{"formula": "LaNaOTe", "sg": "P4/nmm", "case": "on the lattice of LaNaOSe", "xc": "GGA-PBEsol", "static dielectric constant κ": 13.3}
{"formula": "TaTi2Ru3", "sg": "P4/mmm", "xc": "GGA-PBEsol", "E_form [eV atom⁻¹]": -0.61}
{"formula": "Sc6Co3RuNi2", "sg": "I4mm", "xc": "GGA-PBEsol", "bulk modulus K [GPa]": 129}
{"formula": "ScPdSn", "sg": "F-43m", "xc": "HSE", "E_form [eV atom⁻¹]": -0.96}
{"formula": "Bi2OSe2", "sg": "Cmc21", "xc": "GGA-PBEsol", "remark": "doubtful", "average high-frequency dielectric constant": 15.19, "average lattice thermal conductivity at room temperature [W/(m K)]": 0.947, "κ_l,avg (300 K, no isotope scattering) [W/(m K)]": 0.950, "orientationally averaged refractive index in the long-wavelength limit": 3.897}
{"formula": "K2SrMgBi2", "sg": "P-4m2", "xc": "MS-B86bl", "E_form [eV atom⁻¹]": -0.55}
{"formula": "YTeH", "sg": "P-6m2", "case": "ε_[0001] = -1.2%, uniaxial", "xc": "HSE", "calculated direct band gap [eV]": 2.206}
{"formula": "MgCuCd2Se4", "sg": "I-42m", "xc": "HISS", "calculated E_g [eV]": 0.00}
{"formula": "V2Co", "sg": "I4/mcm", "xc": "GGA-PBEsol", "volume per atom [A^3/atom]": 12.2}
{"formula": "MnSn4", "sg": "Im-3m", "xc": "HSE", "remark": "without LO-TO splitting", "maximum zone-center phonon frequency (no LO-TO splitting) [cm^-1]": 229}
{"formula": "HfNi4Al3", "sg": "P4/mmm", "xc": "GGA-PBEsol", "frequency of the lowest Γ-point optical mode (negative values denote imaginary frequencies) [cm^-1]": 102.1, "basal-plane ρ_e-ph at room temperature [uOhm cm]": 21.40, "phonon-induced electrical resistivity in the c direction at room temperature [uOhm cm]": 22.62, "electron-phonon coupling constant λ": 0.417, "electron mean free path λ (300 K) [nm]": 5.433}
{"formula": "AuPbAs", "sg": "R3m", "xc": "HLE16", "reciprocal of the direction-averaged inverse hole effective mass [m_0]": 0.223}
{"formula": "Al2PAs", "sg": "R3m", "xc": "PET-MAD-S 1.6+D3(BJ) (machine-learned potential)", "bulk modulus K [GPa]": 75}
{"formula": "FeCoSnSi3", "sg": "C2", "xc": "PET-OMat-S (machine-learned potential)", "E_form [eV atom⁻¹]": -0.10}
{"formula": "BeZnSeTe", "sg": "Pmm2", "xc": "DD-r2SCANH", "calculated E_g [eV]": 2.63}
{"formula": "Pt2AgAu", "sg": "P2/m", "case": "(001)-plane biaxial strain: +1%", "xc": "r²SCAN", "calculated E_g [eV]": 0.00}
{"formula": "Ba2CaMgC4O12", "sg": "Pm", "xc": "GGA-PBEsol", "calculated E_g [eV]": 4.51}
{"formula": "MnAu5", "sg": "P-62m", "case": "at a pressure of 3 GPa", "xc": "LDA", "calculated E_g [eV]": 0.00}
{"formula": "In2AlGaSe4", "sg": "I-42m", "xc": "LDA", "density of states N(E) averaged over approximately E_F ± 0.4 eV [states/eV per atom]": 0.109, "mixing enthalpy with respect to I4/mcm InGaSe2 and I4/mcm InAlSe2 [meV per atom]": 1.136, "polycrystalline shear modulus in the Voigt-Reuss-Hill approximation [GPa]": 26.15, "aggregate Young's modulus Y (VRH) [GPa]": 64.09, "highest Gamma-point phonon wavenumber of the calculated cell [cm^-1]": 387.8, "Poisson's ratio (Voigt–Reuss–Hill average)": 0.225}
{"formula": "Cs2Y2MgZnSe6", "sg": "Amm2", "xc": "r2SCAN+D3(BJ)-ATM+SOC", "calculated E_g [eV]": 2.68}
{"formula": "BaGaInS4", "sg": "P4/nbm", "xc": "GGA-PBEsol", "reciprocal of the direction-averaged inverse hole effective mass [m_0]": 1.174, "polycrystalline shear modulus in the Voigt-Reuss-Hill approximation [GPa]": 18.11, "aggregate Young's modulus Y (VRH) [GPa]": 45.83, "C11 [GPa]": 55.43, "C12 [GPa]": 14.86}
{"formula": "hcp Ca", "sg": "P63/mmc", "xc": "r²SCAN", "⟨v_F⟩ [10⁵ m/s]": 4.111, "polycrystalline shear modulus in the Voigt-Reuss-Hill approximation [GPa]": 7.01, "aggregate Young's modulus Y (VRH) [GPa]": 18.57, "E − E_fcc [meV per atom]": 2.58, "Poisson's ratio (Voigt–Reuss–Hill average)": 0.325, "longitudinal wave velocity of the polycrystalline aggregate [km/s]": 4.205, "experimental value": "Ca (Fm-3m): Poisson's ratio 0.31 (348 K); Ca (fcc, Fm-3m): shear modulus 7.36 GPa (298 K, annealed); Ca (α (Cu type, fcc), Fm-3m): longitudinal speed of sound 4180 m/s; Ca (α (fcc), Fm-3m): Young's modulus 19.6 GPa"}
{"formula": "Ti4N", "sg": "Pm-3m", "case": "cell parameters taken from Zr4N", "xc": "SCAN", "net magnetic moment μ [μB per atom]": 0.24}
{"formula": "LaYAg2", "sg": "Amm2", "xc": "GAM", "remark": "doubtful: it relaxed to a cell whose proportions differ from the given one's by over 8%", "E_form [eV atom⁻¹]": -0.07}
{"formula": "GaAl2P3", "sg": "I-4m2", "case": "(001)-plane biaxial strain: -1%", "xc": "GGA-PBEsol", "remark": "without LO-TO splitting", "maximum zone-center phonon frequency (no LO-TO splitting) [cm^-1]": 456}
{"formula": "magnesium hafnate", "sg": "R3c", "xc": "r²SCAN", "calculated E_g [eV]": 5.91}
{"formula": "Sr2MnO3", "sg": "Immm", "xc": "AM05", "net magnetic moment μ [μB per atom]": 0.58}
{"formula": "GST124", "sg": "R3m", "xc": "r2SCAN+rVV10+SOC", "E_form [eV atom⁻¹]": -0.09, "experimental value": "GeSb2Te4 (layered tetradymite-like, R-3m): formation enthalpy -79.14 kJ/mol (298 K, silver-saturated, extrapolated from 455-505 K, EMF of galvanic cells)"}
{"formula": "silica", "sg": "R32", "case": "at a pressure of 10 GPa", "xc": "HSE", "a [Å]": 7.339, "cell length c [Å]": 7.911, "ρ [g cm⁻³]": 2.434, "nearest-neighbor distance averaged over all atoms [Å]": 1.592, "shortest O nearest-neighbour distance [Å]": 1.587, "distance from oxygen to the furthest atom in its first coordination sphere [Å]": 1.602, "experimental value": "SiO2 (amorphous, fused quartz) at ambient pressure: density 2200 kg/m³ (298 K)"}
{"formula": "HfAu2", "sg": "P6/mmm", "case": "cell parameters taken from HfCu2", "xc": "HSE", "remark": "without LO-TO splitting", "maximum zone-center phonon frequency (no LO-TO splitting) [cm^-1]": 266}
{"formula": "CaRhSiN", "sg": "P4/nmm", "xc": "r²SCAN", "density of states N(E) averaged over approximately E_F ± 0.2 eV [states/eV per atom]": 0.139}
{"formula": "NiAs-type AuSn", "case": "(0001)-plane biaxial strain: +1.2%", "xc": "r²SCAN", "calculated E_g [eV]": 0.00, "experimental value": "unstrained AuSn (B8_1, P63/mmc): band gap 0 eV (a metal, no gap)"}